| compound | symmetry | system | method | remark | result |
|---|---|---|---|---|---|
| 4H-SiC | - | P(Si)–P(C) complex, 4H polytype, charge 0, Cs symmetry, local vibrational mode: the 3rd highest of 3, mostly of atoms other than the defect's P, in a phonon gap | r2SCAN meta-GGA | - | kinetic energy distribution (KED) fraction for one carbon atom 1.81 Å from the defect's phosphorus 0.25; higher of the kinetic energy distribution (KED) fractions for the 2 carbon atoms 1.82 Å from the defect's phosphorus 0.22; fraction of the mode's kinetic energy on a C atom 1.82 Å from the defect's P atom (smaller fraction of 2 such atoms) 0.17; kinetic energy distribution (KED) fraction for one silicon atom 2.55 Å from the defect's phosphorus 0.04; kinetic energy distribution (KED) fraction for one silicon atom 2.56 Å from the defect's phosphorus 0.03; kinetic energy distribution (KED) fraction for one silicon atom 2.54 Å from the defect's phosphorus 0.03 |
| InP | - | O(P)–Be(In) complex, charge +2, Cs symmetry, local vibrational mode: the 7th highest of 8 found about its light atoms, in a phonon gap | r2SCAN meta-GGA | - | higher of the kinetic energy distribution (KED) fractions for the 2 phosphorus atoms 2.16 Å from the defect's beryllium 0.29; fraction of the mode's kinetic energy on a P atom 2.16 Å from the defect's Be atom (smaller fraction of 2 such atoms) 0.28; fraction of the mode's kinetic energy localized on the defect's O atom 0.12; fraction of the mode's kinetic energy localized on the defect's Be atom 0.09 |
| ZnO | - | Liᵢ–N(O) complex, charge 0, Cs symmetry, local vibrational mode: the 6th highest of 6, mostly of atoms other than the defect's N and Li, in a phonon gap | r2SCAN meta-GGA | - | kinetic energy distribution (KED) fraction for the more strongly contributing of 2 O atoms located 1.91 Å from the defect Li 0.50; proportion of the vibrational mode's kinetic energy carried by an O neighbour 1.91 Å away from the Li of the defect (lesser share of 2 such neighbours) 0.11; fraction of the mode's kinetic energy on a nearby O atom 0.10; kinetic energy distribution (KED) fraction for one zinc atom 2.41 Å from the defect's lithium 0.03; kinetic energy distribution (KED) fraction for one zinc atom 2.42 Å from the defect's lithium 0.02 |
| CdTe | - | Na(Cd)–Cl(Te) complex, charge 0, C3v symmetry, local vibrational mode: the 2nd highest of 2, 2-fold degenerate | r2SCAN meta-GGA | the cell may be too small; may lie within the host's longitudinal optical band | fraction of the mode's kinetic energy localized on the defect's Na atom 0.52; kinetic energy fraction of the mode localised on the largest contributor of the 3 Te neighbours at 3.04 Å from the defect Na 0.05; kinetic energy fraction of the mode localized on the 2nd largest contributor of the 3 Te neighbors at 3.04 Å from the defect Na 0.05; 3rd highest kinetic energy distribution (KED) fraction among the 3 tellurium atoms 3.04 Å from the defect's sodium 0.05; kinetic energy distribution (KED) fraction for one cadmium atom 2.89 Å from the defect's chlorine 0.03; kinetic energy distribution (KED) fraction for one cadmium atom 2.88 Å from the defect's chlorine 0.03 |
| alpha-quartz GeO₂ | - | N(O)–Al(Ge) complex, charge +1, C1 symmetry, local vibrational mode: the 2nd highest of 5 found about its light atoms, in a phonon gap | r2SCAN meta-GGA | - | fraction of the mode's kinetic energy localized on the defect's N atom 0.75; fractional contribution to the kinetic energy of the mode from one oxygen atom located 1.34 Å from the defect nitrogen 0.12; fractional contribution to the kinetic energy of the mode from one aluminum atom located 1.98 Å from the defect nitrogen 0.07; kinetic energy distribution (KED) fraction for one germanium atom 1.93 Å from the defect's nitrogen 0.02; tilt of the defect N atom's oscillation direction away from the c-axis 85 ° |
| monoclinic ZrO₂ | - | N(O) defect, charge +2, at a 3-fold site of O, C1 symmetry, local vibrational mode: the only one, mainly a stretch of O-N | r2SCAN meta-GGA | - | fraction of the mode's kinetic energy localized on the defect's N atom 0.55; fractional contribution to the kinetic energy of the mode from one oxygen atom located 1.39 Å from the defect nitrogen 0.44 |
| α-SnO | - | N(O) defect, charge -1, S4 but nearly D2d symmetry, local vibrational mode: the only one, 2-fold degenerate | r2SCAN meta-GGA | - | fraction of the mode's kinetic energy localized on the defect's N atom 0.74; squared amplitude of the normalised mass-weighted eigenvector on a nearby O atom (highest value among 4 such atoms) 0.05; fractional contribution of a nearby oxygen atom to the kinetic energy of the mode (2nd highest of 4 such contributions) 0.05; mode kinetic energy fraction on the 3rd-largest contributor of 4 nearby O atoms 0.05; normalized kinetic energy distribution (KED) weight of the O atom contributing 4th most to the mode out of 4 nearby 0.05 |
| ferroelectric orthorhombic HfO₂ | - | V(O)–C(O) complex, charge -2, at a 4-fold site of O, C1 symmetry, local vibrational mode: the only one | r2SCAN meta-GGA | may lie within the host's longitudinal optical band | fraction of the mode's kinetic energy localized on the defect's C atom 0.79 |
| α-Al₂O₃ | - | Zn(Al)–C(Al) complex, charge +1, C1 symmetry, local vibrational mode: the 3rd highest of 3, mostly of atoms other than the defect's C | r2SCAN meta-GGA | - | kinetic energy distribution (KED) fraction for the more strongly contributing of 2 O atoms located 1.30 Å from the defect C 0.34; proportion of the vibrational mode's kinetic energy carried by an O neighbour 1.30 Å away from the C of the defect (lesser share of 2 such neighbours) 0.33; fractional contribution to the kinetic energy of the mode from one oxygen atom located 1.28 Å from the defect carbon 0.32 |
| 2H-WS₂ | P6₃/mmc | C(S)–C(S) complex, 2H polytype, at the measured lattice, charge 0, D3h symmetry, local vibrational mode: the 4th highest of 5, shared by the defect's C and C | r2SCAN meta-GGA | - | E_kin(atom)/E_kin(mode) for the other of the two C atoms in the defect 0.45; fraction of the mode's kinetic energy on one of the two C atoms of the defect 0.45; kinetic energy fraction of the mode localised on the largest contributor of the 3 W neighbours at 2.03 Å from the defect C 0.02; kinetic energy fraction of the mode localized on the 2nd largest contributor of the 3 W neighbors at 2.03 Å from the defect C 0.02; 3rd highest kinetic energy distribution (KED) fraction among the 3 tungsten atoms 2.03 Å from the defect's carbon 0.02; angle between the c axis and the displacement of the other of the two C atoms in the defect 0 ° |
| Ge | - | Sn(Ge)–N(Ge) complex, at the measured lattice, charge +1, C3v symmetry, local vibrational mode: the 2nd highest of 2, 2-fold degenerate | r2SCAN meta-GGA | - | fraction of the mode's kinetic energy localized on the defect's N atom 0.91; kinetic energy fraction of the mode localised on the largest contributor of the 3 Ge neighbours at 2.11 Å from the defect N 0.02; kinetic energy fraction of the mode localized on the 2nd largest contributor of the 3 Ge neighbors at 2.11 Å from the defect N 0.02; 3rd highest kinetic energy distribution (KED) fraction among the 3 germanium atoms 2.11 Å from the defect's nitrogen 0.02 |
| wurtzite GaN | P63mc | Sc on Ga's site next to Si on Ga's site, charge +1, C1 symmetry, local vibrational mode: the 6th highest of 7, in a phonon gap | r2SCAN meta-GGA | - | fraction of the mode's kinetic energy localized on the defect's Si atom 0.41; fractional contribution to the kinetic energy of the mode from one nitrogen atom located 1.78 Å from the defect silicon 0.12; fractional contribution to the kinetic energy of the mode from one nitrogen atom located 1.75 Å from the defect silicon 0.07; fractional contribution to the kinetic energy of the mode from one nitrogen atom located 1.77 Å from the defect silicon 0.06; fractional contribution to the kinetic energy of the mode from one nitrogen atom located 1.79 Å from the defect silicon 0.04; tilt of the defect Si atom's oscillation direction away from the c-axis 89 ° |